Simulation summary

| formula | space group | system | functional | work function [eV] |
|---|---|---|---|---|
| orthorhombic Ti₉N₁₀ | Cmmm, #65 | (010) surface | r2SCAN meta-GGA | 2.65 |
| hexagonal La₃Nd₂Ge₃ | P6₃/mcm, #193 | (0001) surface | r2SCAN meta-GGA | 2.29 |
| tetragonal ThRu₂Ge₂ | I4/mmm, #139 | (105) surface | r2SCAN meta-GGA | 3.72 |
| orthorhombic YB₂C | Pbam, #55 | (021) surface | r2SCAN meta-GGA | 2.99 |
| Sr2La3Ge3 | P63/mcm | (10-12) surface | r2SCAN meta-GGA | 2.95 |
| monoclinic FeSiB | C2/m, #12 | (112̄) surface | r2SCAN meta-GGA | 4.80 |
| hexagonal TiNb₂S₆ | P6₃/mcm, #193 | (0001) surface | r2SCAN+rVV10 | 6.30 |
| rhombohedral Ti₁₄W₄B₄C₁₇ | R3̄m, #166 | (0001) surface | r2SCAN meta-GGA | 6.51 |
| monoclinic Ta₃Te₂ | C2/m, #12 | (001) surface | r2SCAN+rVV10 | 4.65 |
| NiPd3 | P4/nmm | (203) surface | r2SCAN meta-GGA | 4.78 |
| hexagonal MoB₂ | P6₃/mmc, #194 | (101̄1) surface | r2SCAN meta-GGA | 4.48 |
| tetragonal Na₂LaInPb₄ | I4/mmm, #139 | (001) surface | r2SCAN+rVV10 | 2.17 |